DFT results

r2SCAN molecular dynamics run on restructured form of amorphous Al₂O₃ with F, one impact of a neutral 25 eV Ar atom, incident along the normal, aimed at a point 0.1 Å from the highest atom, which is F, on a line that passes 0.07 Å from F 1.3 Å above the top and 0.98 Å from Al at the top, slab at 0 K, depths below the host's highest atom, negative above it (remark: one trajectory, not a mean; a learned potential made the glass) finished: kinetic energy of the substrate at t = 1.2 fs = 0.00 eV, kinetic energy of the substrate at t = 7.1 fs = 0.00 eV, kinetic energy of the substrate at t = 13 fs = 0.08 eV, kinetic energy of the substrate at t = 20.5 fs = 5.36 eV, kinetic energy of the substrate at t = 39.8 fs = 15.23 eV, kinetic energy of the substrate at t = 67 fs = 11.31 eV
r2SCAN molecular dynamics run on bare Mo(110), one impact of a neutral 50 eV Ar atom, incident at 75° from the normal, on a line that passes 1.83 Å from Mo at the top and 1.43 Å from Mo at the top, slab at 0 K, depths below the host's highest atom, negative above it (remark: one trajectory, not a mean) finished: kinetic energy of the substrate at t = 153.8 fs = 0.38 eV, kinetic energy of the substrate at t = 199 fs = 0.67 eV